Computed values

DFT (r2SCAN) run on Li₂HgSiO₄ in I4̄2m, tetragonal finished: electron density-of-states effective mass = 0.37 m₀, electron effective density of states (Nc) at 300 K = 5.6e+18 per cm³, gap to the next-higher conduction band = 4.56 eV, effective hole mass = 1.6 m₀, m_h* (DOS) = 4.7 m₀, valence-band effective DOS at 300 K = 2.6e+20 per cm³
r2SCAN+rVV10 run on AsTeS₃ in P2₁/c, monoclinic finished: electron density-of-states effective mass = 0.51 m₀, electron effective density of states (Nc) at 300 K = 9.2e+18 per cm³, gap to the next-higher conduction band = 0.21 eV, effective hole mass = 0.45 m₀, m_h* (DOS) = 0.50 m₀, valence-band effective DOS at 300 K = 8.9e+18 per cm³
DFT (r2SCAN) run on Rb₃Y₂(BO₃)₃ in Pna2₁, orthorhombic finished: electron density-of-states effective mass = 0.52 m₀, electron effective density of states (Nc) at 300 K = 9.3e+18 per cm³, gap to the next-higher conduction band = 0.49 eV, effective hole mass = 15 m₀, m_h* (DOS) = 14 m₀, valence-band effective DOS at 300 K = 1.3e+21 per cm³
r2SCAN+U run on Zr11VO24 in P1 finished: electron density-of-states effective mass = 8.3 m₀, electron effective density of states (Nc) at 300 K = 6e+20 per cm³, energy offset of the next same-spin conduction band = 0.07 eV, separation between the spin-up and spin-down conduction band minima = 0.73 eV, effective hole mass = 32 m₀, m_h* (DOS) = 10 m₀
DFT (r2SCAN) run on Ag2ZnF6 in P21/c finished: electron density-of-states effective mass = 15 m₀, electron effective density of states (Nc) at 300 K = 1.4e+21 per cm³, energy offset of the next same-spin conduction band = 0.00 eV, effective hole mass = 19 m₀, m_h* (DOS) = 19 m₀, valence-band effective DOS at 300 K = 2e+21 per cm³
r2SCAN+rVV10 run on C8H7N3 in P21/c finished: electron density-of-states effective mass = 6.2 m₀, electron effective density of states (Nc) at 300 K = 3.8e+20 per cm³, gap to the next-higher conduction band = 0.00 eV, effective hole mass = 7.8 m₀, m_h* (DOS) = 11 m₀, valence-band effective DOS at 300 K = 8.9e+20 per cm³
r2SCAN+U run on Ca₃Mn₂W₂O₁₂ in P1, triclinic finished: electron density-of-states effective mass = 3.4 m₀, electron effective density of states (Nc) at 300 K = 1.5e+20 per cm³, energy offset of the next same-spin conduction band = 0.39 eV, effective hole mass = 5.4 m₀, m_h* (DOS) = 5.1 m₀, valence-band effective DOS at 300 K = 2.9e+20 per cm³
r2SCAN+rVV10 run on GaGeSe in R3̄m, rhombohedral finished: electron density-of-states effective mass = 0.10 m₀, electron effective density of states (Nc) at 300 K = 8.5e+17 per cm³, gap to the next-higher conduction band = 1.02 eV, effective hole mass = 0.26 m₀, m_h* (DOS) = 0.53 m₀, valence-band effective DOS at 300 K = 9.6e+18 per cm³
DFT (r2SCAN) run on CuAu₂F₆ in C2/c, monoclinic finished: electron density-of-states effective mass = 10 m₀, electron effective density of states (Nc) at 300 K = 8e+20 per cm³, energy offset of the next same-spin conduction band = 0.14 eV, effective hole mass = 10 m₀, m_h* (DOS) = 13 m₀, valence-band effective DOS at 300 K = 1.1e+21 per cm³
DFT (r2SCAN) run on Na₂MgZrSe₄ in P2/m, monoclinic finished: electron density-of-states effective mass = 1.1 m₀, electron effective density of states (Nc) at 300 K = 2.9e+19 per cm³, gap to the next-higher conduction band = 1.15 eV, effective hole mass = 0.85 m₀, m_h* (DOS) = 2.1 m₀, valence-band effective DOS at 300 K = 7.6e+19 per cm³
DFT (r2SCAN) run on Ag₃Sc₃HfS₈ in C2/m, monoclinic finished: electron density-of-states effective mass = 0.98 m₀, electron effective density of states (Nc) at 300 K = 2.4e+19 per cm³, gap to the next-higher conduction band = 0.04 eV, effective hole mass = 0.79 m₀, m_h* (DOS) = 0.89 m₀, valence-band effective DOS at 300 K = 2.1e+19 per cm³
r2SCAN+U run on α-Li₃Fe₂(PO₄)₃ finished: electron density-of-states effective mass = 29 m₀, electron effective density of states (Nc) at 300 K = 4e+21 per cm³, energy offset of the next same-spin conduction band = 0.00 eV, effective hole mass = 5.6 m₀, m_h* (DOS) = 4.5 m₀, valence-band effective DOS at 300 K = 2.4e+20 per cm³
r2SCAN+rVV10 run on CsKWS₄ in P2₁/m, monoclinic finished: electron density-of-states effective mass = 4.2 m₀, electron effective density of states (Nc) at 300 K = 2.1e+20 per cm³, gap to the next-higher conduction band = 0.01 eV, effective hole mass = 1.4 m₀, m_h* (DOS) = 3.2 m₀, valence-band effective DOS at 300 K = 1.4e+20 per cm³
r2SCAN+rVV10 run on HgPdCl₆ in P3̄1c, trigonal finished: electron density-of-states effective mass = 14 m₀, electron effective density of states (Nc) at 300 K = 1.3e+21 per cm³, gap to the next-higher conduction band = 0.00 eV, effective hole mass = 2.2 m₀, m_h* (DOS) = 9.3 m₀, valence-band effective DOS at 300 K = 7.1e+20 per cm³
r2SCAN+rVV10 run on KGdZnSe3 in Cmcm finished: electron density-of-states effective mass = 3.9 m₀, electron effective density of states (Nc) at 300 K = 1.9e+20 per cm³, energy offset of the next same-spin conduction band = 0.00 eV, effective hole mass = 0.74 m₀, m_h* (DOS) = 1.3 m₀, valence-band effective DOS at 300 K = 3.9e+19 per cm³
DFT (r2SCAN) run on SrCaBiSbO₆ in P222, orthorhombic finished: electron density-of-states effective mass = 0.63 m₀, electron effective density of states (Nc) at 300 K = 1.2e+19 per cm³, gap to the next-higher conduction band = 0.01 eV, effective hole mass = 1.3 m₀, m_h* (DOS) = 2.2 m₀, valence-band effective DOS at 300 K = 8.2e+19 per cm³
DFT (r2SCAN) run on Bi₂BrF₅ in Immm, orthorhombic finished: electron density-of-states effective mass = 1.2 m₀, electron effective density of states (Nc) at 300 K = 3.1e+19 per cm³, gap to the next-higher conduction band = 1.26 eV, effective hole mass = 6.9 m₀, m_h* (DOS) = 12 m₀, valence-band effective DOS at 300 K = 9.8e+20 per cm³
r2SCAN+rVV10 run on Fr₃NpCl₆ in C2/m, monoclinic finished: electron density-of-states effective mass = 15 m₀, electron effective density of states (Nc) at 300 K = 1.4e+21 per cm³, energy offset of the next same-spin conduction band = 0.13 eV, separation between the spin-up and spin-down conduction band minima = 0.35 eV, m_h* (DOS) = 13 m₀, valence-band effective DOS at 300 K = 1.2e+21 per cm³
r2SCAN+rVV10 run on Ce4B4I5 in C2/m finished: electron density-of-states effective mass = 2.2 m₀, electron effective density of states (Nc) at 300 K = 8.2e+19 per cm³, energy offset of the next same-spin conduction band = 0.12 eV, effective hole mass = 0.28 m₀, m_h* (DOS) = 2.8 m₀, valence-band effective DOS at 300 K = 1.2e+20 per cm³
DFT (r2SCAN) run on CsSrPdF6 in Imma finished: electron density-of-states effective mass = 5.5 m₀, electron effective density of states (Nc) at 300 K = 3.2e+20 per cm³, energy offset of the next same-spin conduction band = 0.00 eV, effective hole mass = 3.0 m₀, m_h* (DOS) = 11 m₀, valence-band effective DOS at 300 K = 8.7e+20 per cm³
r2SCAN+rVV10 run on C₂₄H₂₄Cl₂CuN₈O₁₀ in P1̄, triclinic finished: electron density-of-states effective mass = 15 m₀, electron effective density of states (Nc) at 300 K = 1.4e+21 per cm³, energy offset of the next same-spin conduction band = 0.69 eV, separation between the spin-up and spin-down conduction band minima = 0.65 eV, m_h* (DOS) = 15 m₀, valence-band effective DOS at 300 K = 1.4e+21 per cm³
r2SCAN+rVV10 run on ordered Rb₀.₅K₀.₅Cl in R3̄m, rhombohedral finished: electron density-of-states effective mass = 0.44 m₀, electron effective density of states (Nc) at 300 K = 7.3e+18 per cm³, gap to the next-higher conduction band = 2.28 eV, effective hole mass = 3.6 m₀, m_h* (DOS) = 7.1 m₀, valence-band effective DOS at 300 K = 4.8e+20 per cm³
r2SCAN+rVV10 run on Cs₃KMo₂S₈ in P3̄m1, trigonal finished: electron density-of-states effective mass = 4.0 m₀, electron effective density of states (Nc) at 300 K = 2e+20 per cm³, gap to the next-higher conduction band = 0.09 eV, effective hole mass = 2.5 m₀, m_h* (DOS) = 5.7 m₀, valence-band effective DOS at 300 K = 3.4e+20 per cm³
DFT (r2SCAN) run on LiPtF5 in C2/c finished: electron density-of-states effective mass = 4.8 m₀, electron effective density of states (Nc) at 300 K = 2.6e+20 per cm³, gap to the next-higher conduction band = 1.93 eV, effective hole mass = 7.5 m₀, m_h* (DOS) = 6.6 m₀, valence-band effective DOS at 300 K = 4.2e+20 per cm³